Calculated properties

Q: What does PW6B95-D3(BJ)//ωB97X-D3(BJ) give for the gas-phase reaction MoOCl4 + Si(OOH)(OSiH3)3 → Mo(OOSi(OSiH3)3)(OH)Cl4 (second reactant: a molecular model of a hydroperoxide; surface modeled: silica) (remark: not checked against measurements; another of the model's groups binds in the highest saddle, which may lie too low)?
A: The enthalpy barrier at 298 K with respect to the free reactants on the singlet potential energy surface is 86.3 kJ mol⁻¹.

Q: What does r2SCAN ΔSCF on r2SCAN+rVV10 geometries give for an F atom (in C5HF6O2; bonded to C; one of 6 alike) of reacted hexafluoroacetylacetone (enol) (split into C5HF6O2 (on Ti) and H (on O)) on bare, unpassivated (101) surface of the anatase polymorph of TiO₂ (coverage 0.86 × 10¹⁴ cm⁻²) (remark: its lab check passed, but had no case like this; other products may be lower)?
A: The EB(F 1s) (adsorbate-free surface E_vac = 0, calibrated to one experimental line) is 693.41 eV.

Task: estimate the r²SCAN result for nitrogen substituting for oxygen in amorphous InGaZnO₄ (O site with Zn–O = 1.96 Å and In–O = 2.03, 2.08 Å before defect formation) (remark: a learned potential made the glass; not checked against measurements, and a related check on crystals missed; a single hole may be bound too weakly; one site in one model; in a larger cell the conduction band may take its electrons; the holes would rather be in the valence band).
Answer: effective U of the defect 1.43 eV

Task: estimate the r2SCAN ΔSCF on r2SCAN+rVV10 geometries result for a surface Ti atom (bonded to 8 Si, and to Br of the adsorbate; level with the adsorbate-free surface's top heavy atom) beside intact adsorbed HBr on clean C54-TiSi₂(001) slab (coverage 0.64 × 10¹⁴ cm⁻²) (remark: its lab check passed, but had no case like this; the thin slab distorts; the surface is metastable, as it has a lower form; at best metastable, as a reacted form is lower).
Answer: Ti 2p3/2 binding energy shift relative to the substrate peak 0.51 eV, initial-state part of BE(Ti 2p3/2) − BE(substrate Ti 2p3/2) 0.87 eV and Ti 2p3/2 final-state shift vs. the substrate line -0.36 eV